Simulation summary

Task: estimate the HSE06 on r²SCAN geometries result for an O atom (bonded to 1 In, 1 Ga and 1 Zn; 3.09 Å from the defect) at an O vacancy holding two H (charge +2; as one H on metal and a hydroxyl; the missing O was bonded to 2 In and 1 Ga; nearest metals Ga at 1.9 Å, In at 2.1 Å, In at 2.2 Å, Ga at 3.2 Å and Ga at 3.2 Å) in amorphous 1:3:2 indium-gallium-zinc oxide (remark: such values missed their lab check; a learned potential made the glass).
Answer: ¹⁷O quadrupolar coupling constant C_Q 4.80 MHz

Q: What does HSE06 on r²SCAN geometries give for an O atom (bonded to 2 In and 2 Zn at 1.96 to 2.21 Å) in amorphous 4:2:3 indium-gallium-zinc oxide (undefected host, quenched structure no. 2) (remark: such values missed their lab check; a learned potential made the glass)?
A: The ¹⁷O quadrupolar coupling constant C_Q is -2.93 MHz.

Q: What does r2SCAN give for an O atom (bonded to 1 Ga and 3 Zn; 2.79 Å from the defect) at interstitial H (charge -1; as H on metal; nearest metals Ga at 1.6 Å, Ga at 2.1 Å, Zn at 2.9 Å, Ga at 3.2 Å and Ga at 3.2 Å) in amorphous 2:1:2 indium-gallium-zinc oxide (remark: such values missed their lab check; a learned potential made the glass; usually not the lowest form at this charge)?
A: The ¹⁷O quadrupolar coupling constant C_Q is 2.13 MHz and the quadrupolar asymmetry parameter η_Q is 0.86.

Task: estimate the r²SCAN with semicore states result for an O atom (bonded to 3 Ga at 1.82 to 2.20 Å) in amorphous GaZnO_x (Ga/Zn = 2/1) (undefected host, quenched structure no. 2) (remark: such values missed their lab check; a learned potential made the glass; the sign means little, as η is near 1).
Answer: ¹⁷O quadrupolar coupling constant C_Q -4.71 MHz

Q: What does LAK on r²SCAN geometries give for an O atom (bonded to 4 In; 2.65 Å from the defect) at interstitial H (charge +1; as a hydroxyl; nearest metals In at 2.5 Å, In at 2.7 Å, In at 2.8 Å, In at 2.8 Å and In at 2.9 Å) in amorphous In-Zn oxide (In:Zn = 5:1) (remark: such values missed their lab check; a learned potential made the glass)?
A: The ¹⁷O quadrupolar coupling constant C_Q is -1.66 MHz.

Task: estimate the HSE06 on r²SCAN geometries result for an O atom (bonded to 2 In and 2 Zn at 1.95 to 2.20 Å) in InGaZnO4 (amorphous, low density, 4.75 g/cm³) (undefected host, quenched structure no. 4) (remark: such values missed their lab check; a learned potential made the glass).
Answer: ¹⁷O quadrupolar coupling constant C_Q -1.29 MHz

Task: estimate the LAK on r²SCAN geometries result for an O atom (bonded to 3 In and 1 Ga; 3.14 Å from the defect) at an O vacancy (charge 0; the missing O was bonded to 3 In and 1 Zn; nearest metals In at 1.7 Å, In at 1.8 Å, In at 2.7 Å, Zn at 2.7 Å and In at 3.6 Å) in amorphous In-Ga-Zn oxide (In:Ga:Zn = 5:1:3) (remark: such values missed their lab check; a learned potential made the glass).
Answer: ¹⁷O quadrupolar coupling constant C_Q -1.59 MHz

Task: estimate the r²SCAN with semicore states result for an O atom (bonded to 2 In and 1 Ga at 1.84 to 2.38 Å) in amorphous InGaO_x (In/Ga = 1/1) (undefected host, quenched structure no. 3) (remark: such values missed their lab check; a learned potential made the glass).
Answer: ¹⁷O quadrupolar coupling constant C_Q 5.59 MHz

Q: What does r2SCAN give for an O atom (bonded to 3 In at 2.03 to 2.12 Å) in amorphous 10:1:1 indium-gallium-zinc oxide (undefected host, quenched structure no. 3) (remark: such values missed their lab check; a learned potential made the glass)?
A: The ¹⁷O quadrupolar coupling constant C_Q is -2.84 MHz and the quadrupolar asymmetry parameter η_Q is 0.67.

Q: What does LAK on r²SCAN geometries give for an O atom (bonded to 2 Ga and 1 Zn at 1.85 to 2.04 Å) in amorphous GaZnO_x (Ga/Zn = 5/1) (undefected host, quenched structure no. 2) (remark: such values missed their lab check; a learned potential made the glass; the sign means little, as η is near 1)?
A: The ¹⁷O quadrupolar coupling constant C_Q is 3.96 MHz.

Task: estimate the HSE06 on r²SCAN geometries result for an O atom (bonded to 1 In, 1 Ga and 1 Zn; 3.58 Å from the defect) at an O vacancy (charge 0; the missing O was bonded to 2 In and 2 Zn; nearest metals Zn at 1.6 Å, Zn at 1.9 Å, In at 2.1 Å, In at 2.5 Å and Ga at 3.4 Å) in amorphous 2:1:1 indium-gallium-zinc oxide (remark: such values missed their lab check; a learned potential made the glass).
Answer: ¹⁷O quadrupolar coupling constant C_Q 5.56 MHz

Task: estimate the HSE06 on r²SCAN geometries result for an O atom (bonded to 2 In and 2 Zn at 1.97 to 2.14 Å) in amorphous 4:1:1 indium-gallium-zinc oxide (undefected host, quenched structure no. 3) (remark: such values missed their lab check; a learned potential made the glass).
Answer: ¹⁷O quadrupolar coupling constant C_Q -1.39 MHz

Q: What does r²SCAN with semicore states give for an O atom (bonded to 1 In and 3 Zn at 1.91 to 2.28 Å) in amorphous 3:1:2 indium-gallium-zinc oxide (undefected host, quenched structure no. 2) (remark: such values missed their lab check; a learned potential made the glass; the sign means little, as η is near 1)?
A: The ¹⁷O quadrupolar coupling constant C_Q is -2.19 MHz.

Task: estimate the r2SCAN result for an O atom (neighbours Ga at 1.87 Å (which has 3 O), Ga at 1.95 Å (5 O), In at 2.12 Å (5 O); 2.69 Å from the defect) at interstitial H (charge -1; as H on metal; nearest metals Ga at 1.5 Å, In at 3.0 Å, In at 3.0 Å, Ga at 3.1 Å and Ga at 3.2 Å) in amorphous InGaO_x (In/Ga = 1/2) (remark: such values missed their lab check; a learned potential made the glass; usually not the lowest form at this charge).
Answer: ¹⁷O quadrupolar coupling constant C_Q -3.49 MHz and quadrupolar asymmetry parameter η_Q 0.78

Task: estimate the HSE06 on r²SCAN geometries result for an O atom (bonded to 2 In and 1 Zn; 3.84 Å from the defect) at an O vacancy (charge 0; the missing O was bonded to 3 In; nearest metals In at 1.4 Å, In at 2.1 Å, In at 2.4 Å, In at 3.3 Å and In at 3.3 Å) in amorphous In-Zn oxide (In:Zn = 2:1) (remark: such values missed their lab check; a learned potential made the glass).
Answer: ¹⁷O quadrupolar coupling constant C_Q 4.97 MHz

Q: What does LAK on r²SCAN geometries give for an O atom (bonded to 4 In; 2.96 Å from the defect) at interstitial H (charge +1; as a hydroxyl; nearest metals In at 2.4 Å, In at 2.4 Å, In at 2.8 Å, In at 2.9 Å and In at 3.3 Å) in In2O3 in the amorphous phase (remark: such values missed their lab check; a learned potential made the glass)?
A: The ¹⁷O quadrupolar coupling constant C_Q is 4.07 MHz.

Task: estimate the HSE06 on r²SCAN geometries result for an O atom (bonded to 2 In and 2 Ga at 2.04 to 2.22 Å) in amorphous In-Ga oxide (In:Ga = 3:1) (defect-free, quenched sample 1) (remark: such values missed their lab check; a learned potential made the glass).
Answer: ¹⁷O quadrupolar coupling constant C_Q 1.61 MHz

Task: estimate the r2SCAN result for an O atom (bonded to 1 Ga and 2 Zn; 3.88 Å from the defect) at an O vacancy holding two H (charge +2; as one H on metal and a hydroxyl; the missing O was bonded to 2 Ga and 1 Zn; nearest metals Ga at 1.7 Å, Ga at 2.1 Å, Zn at 2.2 Å, Zn at 3.3 Å and Zn at 3.5 Å) in amorphous GaZnO_x (Ga/Zn = 1/1) (remark: such values missed their lab check; a learned potential made the glass; the sign means little, as η is near 1).
Answer: ¹⁷O quadrupolar coupling constant C_Q 4.00 MHz and quadrupolar asymmetry parameter η_Q 0.99

Q: What does LAK on r²SCAN geometries give for an O atom (bonded to 1 In and 2 Zn; 3.36 Å from the defect) at interstitial H (charge -1; as a hydroxyl; nearest metals Zn at 2.4 Å, Zn at 2.7 Å, In at 2.7 Å, In at 2.7 Å and In at 2.8 Å) in amorphous 1:3:6 indium-gallium-zinc oxide (remark: such values missed their lab check; a learned potential made the glass; metals trap two of the electrons, and in HSE06 such forms are almost never as stable as charge +1; includes a lasting rearrangement of the glass)?
A: The ¹⁷O quadrupolar coupling constant C_Q is 5.00 MHz.

Q: What does HSE06 on r²SCAN geometries give for an O atom (bonded to 2 In, 1 Ga and 1 Zn at 1.90 to 2.46 Å) in amorphous 5:1:6 indium-gallium-zinc oxide (undefected host, quenched structure no. 4) (remark: such values missed their lab check; a learned potential made the glass)?
A: The ¹⁷O quadrupolar coupling constant C_Q is -2.75 MHz.

Q: What does r2SCAN give for an O atom (bonded to 3 Ga; 2.96 Å from the defect) at interstitial H (charge -1; as H on metal; nearest metals Ga at 1.6 Å, Ga at 2.2 Å, Ga at 2.5 Å, Ga at 2.6 Å and Ga at 3.2 Å) in Ga2O3 in the amorphous phase (remark: such values missed their lab check; a learned potential made the glass; usually not the lowest form at this charge; includes a lasting rearrangement of the glass)?
A: The ¹⁷O quadrupolar coupling constant C_Q is -5.00 MHz and the quadrupolar asymmetry parameter η_Q is 0.89.

Task: estimate the HSE06 on r²SCAN geometries result for an O atom (bonded to 2 In and 1 Zn at 1.93 to 2.08 Å) in amorphous 2:2:1 indium-gallium-zinc oxide (undefected host, quenched structure no. 2) (remark: such values missed their lab check; a learned potential made the glass).
Answer: ¹⁷O quadrupolar coupling constant C_Q 6.40 MHz

Task: estimate the r2SCAN result for an O atom (bonded to 1 In and 3 Zn at 1.95 to 2.14 Å) in amorphous InZnO_x (In/Zn = 1/1) (undefected host, quenched structure no. 2) (remark: such values missed their lab check; a learned potential made the glass).
Answer: ¹⁷O quadrupolar coupling constant C_Q -1.75 MHz and quadrupolar asymmetry parameter η_Q 0.19

Task: estimate the HSE06 on r²SCAN geometries result for an O atom (bonded to 4 Ga at 1.86 to 2.17 Å) in amorphous InGaO_x (In/Ga = 1/5) (undefected host, quenched structure no. 1) (remark: such values missed their lab check; a learned potential made the glass).
Answer: ¹⁷O quadrupolar coupling constant C_Q -3.03 MHz

Q: What does HSE06 on r²SCAN geometries give for an O atom (bonded to 1 In, 1 Ga and 1 Zn; 3.09 Å from the defect) at interstitial H (charge -1; as H on metal; nearest metals Zn at 1.7 Å, In at 2.0 Å, Zn at 2.4 Å, Zn at 3.1 Å and Ga at 3.3 Å) in amorphous In-Ga-Zn oxide (In:Ga:Zn = 1:1:4) (remark: such values missed their lab check; a learned potential made the glass; usually not the lowest form at this charge)?
A: The ¹⁷O quadrupolar coupling constant C_Q is 5.27 MHz.

Task: estimate the r²SCAN with semicore states result for an O atom (bonded to 2 In and 1 Zn at 1.95 to 2.07 Å) in amorphous 3:1:1 indium-gallium-zinc oxide (undefected host, quenched structure no. 4) (remark: such values missed their lab check; a learned potential made the glass).
Answer: ¹⁷O quadrupolar coupling constant C_Q 4.61 MHz